Calculated properties

Within PBEsol, diffusion of Re along the coincidence interface between Rh(111) and Ti-terminated TiN(111) (matched at 16:13 surface cells, rotated by 13.9°, TiN strained by -0.4% and -0.4%) (remark: the same calculation in r2SCAN missed its lab check; an idealized interface; metastable, as the host can rebuild around the defect; not relaxed in its magnetic state) is found to have an E$_{m}$(Re_Rh–V_Rh) along [-101] of 2.93 eV and an E$_{m}$(Re_Rh–V_Rh) along [1-21] of 2.93 eV.